{"compound": "Ga2Ni2Sr", "space_group": "Fddd, No. 70", "method": "r2SCAN", "shear modulus μ [GPa]": 13.3, "E-modulus [GPa]": 37.5, "Poisson's coefficient ν": 0.42, "density [g/cc]": 6.13, "modulus of hydrostatic compression [GPa]": 70.5, "elastic anisotropy (universal index)": 4.6}
{"compound": "Ce3K3NpS8", "space_group": "R-3m, No. 166", "method": "r²SCAN+rVV10", "calculated smallest direct gap [eV]": 0.17}
{"compound": "CoRhW2", "space_group": "P4/mmm, No. 123", "method": "r2SCAN", "real part of the dielectric constant at a wavelength of 633 nm": 2.0, "ε2 at 633 nm": 36}
{"compound": "CoGa2Na2O6", "space_group": "C2/m, No. 12", "method": "r²SCAN+U", "maximum spin moment within an atomic sphere [μ_B]": 1.07}
{"compound": "AmKO8W2", "space_group": "C2/m, No. 12", "method": "r2SCAN", "EFG tensor eigenvalue Vzz for K [×10²¹ V/m²]": -1.64, "K-site field-gradient asymmetry parameter": 0.92, "absolute value of eQV_zz/h at the potassium nucleus [MHz]": 2.39, "highest-frequency K NQR line [MHz]": 1.35}
{"compound": "CuAu-ordered AlGaN2", "method": "r²SCAN shifted to the HSE06 gap", "no(589 nm)": 2.16, "nc(589 nm)": 2.17}
{"compound": "AgAlLi2", "space_group": "F-43m, No. 216", "method": "r2SCAN", "Im ε_inter at ħω = 3 eV": 1.2, "Im ε_inter at ħω = 5 eV": 4.4}
{"compound": "Sb3ScSr3", "space_group": "P2_1/c, No. 14", "method": "r²SCAN + spin-orbit coupling", "valence-band spin splitting [meV]": 0.00, "valence-band spin-splitting coefficient α [eV Å]": 0.00, "SOC-induced conduction-band spin splitting [meV]": 0.00, "conduction-band spin-splitting coefficient α [eV Å]": 0.00}
{"compound": "ClF4Ir", "space_group": "P2_1, No. 4", "method": "r²SCAN+rVV10 shifted to the HSE06 gap", "index of refraction at 39° to the a-axis for a wavelength of 589 nm": 2.03, "refractive index along the b axis at 589 nm": 2.18, "refractive index at 35° from [001] at a wavelength of 589 nm": 2.28}
{"compound": "BaO6Te2", "space_group": "Cmcm, No. 63", "method": "r2SCAN", "electron effective mass along the a axis [m0]": 0.71, "me*[001] [m0]": 1.4, "electron effective mass along [010] [m0]": 1.7}
{"compound": "Br8Ga3Rb", "space_group": "C2/m, No. 12", "method": "r²SCAN+rVV10", "volume per atom [Å3/atom]": 35.1}
{"compound": "Cd3O2", "space_group": "Cc, No. 9", "method": "HSE06", "calculated smallest direct gap [eV]": 1.62, "calculated electronic band gap Eg with SOC included [eV]": 1.33}